Calculated properties

We ran HISS on interstitial H in loosely packed, low-density amorphous InGaZnO₄ (4.75 g/cm³) (N = 168 atoms, sample 6, EF − E_CBM = 0, with respect to ½H₂) (remark: a learned potential made the glass; the activation energy is too high, to judge by measurements) and found that its formation plus migration energy for long-range diffusion, from the lowest-energy site, charge state +1 is 0.88 eV.
We ran HSE06 hybrid DFT on oxygen vacancy in amorphous In–Ga–Zn–O (In:Ga:Zn = 5:1:6) (N = 162 atoms, sample 6, EF − E_CBM = 0, with respect to ½O₂) (remark: a learned potential made the glass; not checked against measurements) and found that its formation plus migration energy for long-range diffusion, from the lowest-energy site, charge state +2 is 2.99 eV.
We ran DD-PBE0 on H interstitial in amorphous In-Ga-O (In:Ga = 3:1) (N = 180 atoms, sample 5, EF − E_CBM = 0, with respect to ½H₂) (remark: a learned potential made the glass; the activation energy is too high, to judge by measurements) and found that its formation plus migration energy for long-range diffusion, from the lowest-energy site, charge state +1 is 0.45 eV.
When an O vacancy in amorphous In-Ga oxide (In:Ga = 1:1) (180-atom sample no. 1, Fermi level at the conduction band minimum, against ½O2) is calculated with DD-PBE0 (remark: a learned potential made the glass; not checked against measurements), the formation plus migration energy for long-range diffusion, from the lowest-energy site, charge state +2 is 3.88 eV.